DFT results

Calculations on the reaction [C4H12NSi]* + Ru(acac)2(CO)2 → [C4H12NSi]Ru(acac)2(CO)* + CO (Ru(acac)2(CO)2 = bis(acetylacetonato)dicarbonylruthenium) at a full inhibitor layer of bis(dimethylamino)dimethylsilane (bound by SiMe2(NMe2)2 + H* → SiC4H12N* + C2H7N; 2.1 per nm²), less one molecule per cell, on amorphous SiO2 with 4.1×10¹⁴ OH/cm² (10 Pa gas pressure, 1.45 nm² cell) with transition-state theory on HSE06-D3(BJ)//r2SCAN+rVV10 (remark: not checked against measurements; one patch of a glass that a learned potential made; the reference layer relaxed to a lower form; the slab has a lower form; with estimated vibrations) yield a log10 of the net rate per site in s⁻¹ at 150 °C, ignoring competing reactions of -19.1, a log10 of the net rate per site in s⁻¹ at 250 °C, ignoring competing reactions of -16.0 and a log10 of the net rate per site in s⁻¹ at 350 °C, ignoring competing reactions of -14.0.

With r2SCAN meta-GGA, we obtain for wurtzite AlN doped with 16.7% In on the cation sites (film orientation (0001), biaxial strain +1%, one Al40In8N48 SQS, switching path: uniform, via layered hexagonal) (remark: the same calculation in r2SCAN+rVV10 missed its lab check; real films switch at far lower fields) an intrinsic Ec from the steepest slope of the path (forward) of 35.6 MV/cm and an intrinsic coercive field from the maximum slope of the switching path, backward of 35.5 MV/cm.

With ωB97M-V//ωB97X-D3(BJ), we obtain for the bimolecular oxidative-addition reaction between RhCl(PF3)2(g) and SiH2Cl2(g) producing RhH(SiHCl2)Cl(PF3)2(g) (remark: this method missed its lab check on transition metals' reaction enthalpies) a reaction enthalpy ΔHr (298 K) of -99.9 kJ mol⁻¹, a molar Gibbs energy change on reaction at 100 °C and a pressure of 1 bar of -34.9 kJ mol⁻¹, a molar Gibbs energy change on reaction at 200 °C and a pressure of 1 bar of -16.6 kJ mol⁻¹, a molar Gibbs energy change on reaction at 300 °C and a pressure of 1 bar of 1.5 kJ mol⁻¹ and a molar Gibbs energy change on reaction at 400 °C and a pressure of 1 bar of 19.6 kJ mol⁻¹.

Calculations on the gas-phase reaction CoF2 + SiH4 → CoHF + SiH3F with ωB97M-V//PBE0-D3(BJ) (remark: not checked against measurements; oxidative addition wasn't searched) yield a one-step barrier height in enthalpy at 298 K with respect to the free reactants of 18.9 kJ mol⁻¹, a one-step free-energy barrier at T = 298 K and p = 1 bar, measured from the isolated reactants of 53 kJ mol⁻¹, a one-step free-energy barrier at T = 500 K and p = 1 bar, measured from the isolated reactants of 77 kJ mol⁻¹ and a one-step free-energy barrier at T = 700 K and p = 1 bar, measured from the isolated reactants of 102 kJ mol⁻¹.